Computed values

The reaction O-H* + Ru(dmbd)(CO)3 → O-Ru(CO)3(dmbd·H)* (Ru(dmbd)(CO)3 = tricarbonyl(2,3-dimethylbutadiene)ruthenium) on surface-hydroxylated (-111)-oriented monoclinic HfO2 carrying 2.3 terminally bound and 2.3 bridged OH per nm² (supercell area of 1.31 nm²) was studied in HSE06-D3(BJ)//r2SCAN+rVV10 (remark: not checked against measurements), where its ΔE_r for forming the adsorbed products from the non-interacting reactants, with the surface annealed equals -0.44 eV.